DFT results

Formula  Case  Method  Remark  Result
cyclopentadienyl formation on Rh(100) via cyclo[CH(O)CHCHCHCH]* → C5H5* + O*  -  optB88-vdW//rev-vdW-DF2  the same calculation in rev-vdW-DF2 missed its lab check  activation barrier from the adsorbed reactant 0.71 eV
CH<sub>3</sub>CH<sub>2</sub>C* → CH<sub>3</sub>CHC* + H*, Al/Cu-terminated η2-CuAl(001), axes b < c < a  -  RPBE//rev-vdW-DF2  -  activation barrier from the adsorbed reactant 1.20 eV
reaction MoH2(EtCp)2* → MoH2(cyclo[C(CHCH3)CHCHCHCH])(EtCp)* + H* on Mo(110)  -  optB88-vdW//rev-vdW-DF2  the same calculation in rev-vdW-DF2 missed its lab check; an adsorbate's ring lies on the surface, and has nearly left its metal; it probably has a faster way to split  activation barrier from the adsorbed reactant 0.35 eV
reaction Ru(EtCp)(dmpd)* → Ru(CH3C(CH2)CHC(CH2)CH2)(EtCp)* + H* on Ru(10-15) precovered with 5.9 CO per nm²  1.69 nm² cell, dmpd: 2,4-dimethylpentadienyl  RPBE//rev-vdW-DF2  the reactant is unbound in this method, so this means little  activation barrier from the adsorbed reactant 0.14 eV
Co(CH<sub>2</sub>CHCH<sub>2</sub>)(CO)<sub>3</sub>* → Co(CH<sub>2</sub>CHCH<sub>2</sub>)(CO)<sub>2</sub>* + CO* step on Si-terminated CoSi<sub>2</sub>(111) already holding 5.4 CH<sub>3</sub>* per nm²  1.49 nm² cell  RPBE//rev-vdW-DF2  the surface itself rearranges; only an estimate, as no saddle converged; the reactant is unbound in this method, so this means little  activation barrier from the adsorbed reactant 1.25 eV
reaction Ni(CH2CHCH2)(Cp)* → Ni(Cp)* + CH2CHCH2* on Ni/Si-terminated NiSi(111) precovered with 5.2 Cl per nm²  1.16 nm² cell  rev-vdW-DF2  this method missed its lab check on clean surfaces' barriers; the layer rearranges into a higher form than its reference, and a lower one may exist; the search may have missed a lower arrangement of the layer  activation barrier from the adsorbed reactant 0.91 eV; energy of the transition state relative to the gas-phase reactant 0.23 eV
reaction Ni(CH2CHCH2)(Cp)* → Ni(cyclo[CCHCHCHCH])(CH2CHCH2)* + H* on Al-terminated NiAl(100)  -  r²SCAN+rVV10//rev-vdW-DF2  the same calculation in rev-vdW-DF2 missed its lab check  activation barrier from the adsorbed reactant 1.44 eV; energy of the transition state relative to the gas-phase reactant -2.44 eV
H loss from SiH<sub>3</sub>N(CH<sub>3</sub>)<sub>2</sub>* to form SiH<sub>2</sub>N(CH<sub>3</sub>)<sub>2</sub>* and H* on the Si-terminated (111) facet of C54-type TiSi<sub>2</sub> already bearing 5.9 I adatoms per nm²  1.36 nm² cell  RPBE//rev-vdW-DF2  an adsorbed state may be short-lived; the layer has a lower arrangement that the search missed; the saddle has no imaginary mode on a rigid slab; the surface itself rearranges; the reactant is unbound in this method, so this means little  activation barrier from the adsorbed reactant 1.87 eV
adsorbed CH<sub>2</sub>CCHC → adsorbed CHCCHC + adsorbed H on θ-CuAl<sub>2</sub>(101) with Al/Cu termination  -  optB88-vdW//rev-vdW-DF2  the same calculation in rev-vdW-DF2 missed its lab check; the surface itself rearranges  activation barrier from the adsorbed reactant 1.57 eV
Al(CH<sub>3</sub>)F* dissociation to Al(CH<sub>3</sub>)* + F* on the (110) face of Al-terminated D0₂₃ (ZrAl3-type) ZrAl<sub>3</sub>  -  RPBE//rev-vdW-DF2  -  activation barrier from the adsorbed reactant 0.38 eV
CH<sub>2</sub>CCHC(ads) → CH<sub>2</sub>C(ads) + CHC(ads) on N-covered Ir(111), initial N coverage 3.9 atoms nm⁻²  1.03 nm² cell  r²SCAN+rVV10//rev-vdW-DF2  the same calculation in rev-vdW-DF2 missed its lab check on clean surfaces' barriers  activation barrier from the adsorbed reactant 1.51 eV; reverse activation barrier from the separately adsorbed products 1.15 eV; energy of the transition state less that on the clean surface, both relative to the gas 0.87 eV
reaction Ti(CH3)2Cp2* → Ti(CH3)2(Cp)* + (Cp)* on Si/Ti-terminated Ti5Si3(0001)  -  RPBE//rev-vdW-DF2  the program warned about an electronic state; the path may rise further; only an estimate, as no saddle converged  activation barrier from the adsorbed reactant 0.44 eV; energy of the transition state relative to the gas-phase reactant 0.30 eV
the reaction CHC(C)CHCHC* → CHCCHCHC* + C* on Al-terminated Ni2Al3(10-11)  -  r²SCAN+rVV10//rev-vdW-DF2  the same calculation in rev-vdW-DF2 missed its lab check  activation barrier from the adsorbed reactant 1.06 eV
reaction ScCp2Cl* → ScCp2* + Cl* on Al/Sc-terminated Al3Sc(111) precovered with 6.9 Cl per nm²  2.03 nm² cell  optB88-vdW//rev-vdW-DF2  the same calculation in rev-vdW-DF2 missed its lab check on clean surfaces' barriers; an adsorbed state may be short-lived; the barrier may be too high, as the path starts above the reactants' lowest state  activation barrier from the adsorbed reactant 0.93 eV
reaction Ir(CH<sub>2</sub>CHCH<sub>2</sub>)* → Ir(CH<sub>2</sub>CHCH)* + H* on Si-terminated IrSi(011) (axes b < a < c) precovered with 2.5 Cl per nm²  1.57 nm² cell  rev-vdW-DF2  this method missed its lab check on clean surfaces' barriers; the barrier may be too low, as DFT didn't follow the whole path  activation barrier from the adsorbed reactant 1.94 eV; reverse activation barrier from the separately adsorbed products 1.36 eV; energy of the transition state less that on the clean surface, both relative to the gas 0.25 eV